Simulation summary

1. the reaction CH3NC(CH3)NCH2* + O* → CH3NC(CH3)NCH* + OH* on Ru(0001): optB88-vdW//rev-vdW-DF2 (remark: not checked against measurements) reaction energy (each species adsorbed separately) 0.62 eV